At the r²SCAN level, wurtzite ZnO with Na on 16.7% of the cation sites and Y on 16.7% of the cation sites (stress-free, one quasi-random Zn32Na8Y8O48 cell) (remark: the same calculation in r2SCAN+rVV10 missed its lab check; the cell is held, and may deform if free) shows an in-plane optical dielectric constant (perpendicular to c) of 3.88 and a high-frequency dielectric constant parallel to the c axis of 3.91.